Crystal; Case; Theory; Remark; Result
Si(111), with one H on each top Si atom, then modified (added HCl: 1.7 per nm²); recoil ejection of H from the surface, kick along the outward normal to the H atom, which has 1 H-Si bond to the surface and is outermost, 1.15 nm² cell at 0 K; r²SCAN+rVV10 on r²SCAN geometries; the same calculation in r2SCAN missed its lab check on differences between elements' cohesive energies; energy to remove a neutral H atom to infinity without relaxation 3.66 eV
initially bare amorphous HfO2, then modified (added HCl: 0.8 per nm²); recoil ejection of HfCl from the surface, kick along the outward normal to the group HfCl as a whole, which has 5 Hf-O bonds to the surface and whose Hf lies 2.21 Å below the highest atom, 1.19 nm² cell at 0 K; r²SCAN; "not checked against measurements; a learned potential made the glass"; ΔE for removal of neutral HfCl to infinity (all atoms frozen) 19.60 eV